| Compound | Space group | Case | Method | Remark | WF [eV] |
|---|---|---|---|---|---|
| Ti4NiZn | P4/mmm | (101) surface, 11.4 Å film | HSE06 | - | 3.14 |
| HfZrN2 | P-6m2 | (11-20) surface, 9.4 Å film | optB88-vdW | - | 3.93 |
| IrCoAl₂ | - | slab model of the (110) surface, thickness t ≈ 10 Å | LDA | - | 5.03 |
| cubic Ca₂PtPd (110) | Fm3̄m, no. 225 | film 4.9 angstroms in thickness | HSE06 | - | 2.96 |
| tetragonal ScPd₅Ag₂ (100) | I4/mmm, no. 139 | film 4.0 angstroms in thickness | PBEsol | - | 4.64 |
| HfMoSi | P-62m | (10-10) surface, 18.2 Å film | PBEsol | - | 4.13 |
| cubic Hf₂CuGa (110) | Fm3̄m, no. 225 | film 6.9 angstroms in thickness | r²SCAN | - | 4.31 |
| FeB-type titanium monoboride (110) | - | film 6.8 angstroms in thickness | PBEsol | - | 3.89 |
| CaPt4Ge2 | P42/mnm | (001) surface, 3.9 Å film | r2SCAN+SOC | - | 4.19 |
| monoclinic MoVTe₄ | Cm, no. 8 | 2D form, 2 ML | r²SCAN | doubtful | 4.91 |
| Zr3NbC2N2 | R-3m | (11-20) surface, 8.1 Å film | BEEF-vdW | - | 3.29 |
| Ge2C | I41/amd | (110) surface, 14.7 Å film | rMS-RPBEl | - | 4.90 |
| HfTi2Al2 | P4/mbm | (100) surface, 7.4 Å film | HSE06 | - | 3.95 |
| trigonal zinc indium selenide (ZnIn₂Se₄) | P3m1, no. 156 | 2D form, 2 ML | LDA | doubtful: the k-mesh, or the interpolation on it, may be too coarse | 6.71 |
| HfPdAs | P-62m | (10-10) surface, 11.5 Å film | rev-vdW-DF2 | - | 4.00 |
| orthorhombic Cs₃NaTe₄ (010) | Immm, no. 71 | film 9.7 angstroms in thickness | r2SCAN+D3(BJ) | - | 3.56 |
| orthorhombic W₆Mo (010) | Fmmm, no. 69 | film 8.9 angstroms in thickness | PBEsol | - | 4.90 |
| TaFeSi | Pnma | (100) surface, 9.2 Å film | PBEsol | - | 5.06 |
| Y2CuGa | P4/mmm | (110) surface, 7.3 Å film | HSE06 | - | 3.39 |
| hexagonal ScV₂B₆ (101̄0) | P6/mmm, no. 191 | film 13.6 angstroms in thickness | r²SCAN | - | 5.48 |
| kotulskite (palladium monotelluride) | - | (101̄0) surface, film 14.4 angstroms in thickness | SOGGA | - | 4.71 |
| La₂Rh₂Pd | - | slab model of the (100) surface, with a thickness of about 9 Å, orientation given in the ordered crystal's own axes | HSE06 | - | 2.98 |
| tetragonal Nb₆NiCu (100) | I4/mmm, no. 139 | film 4.6 angstroms in thickness | HISS | - | 4.45 |
| monoclinic Au₅Ga₂Ge₂ (110) | C2/m, no. 12 | film 10.5 angstroms in thickness | BEEF-vdW | - | 4.66 |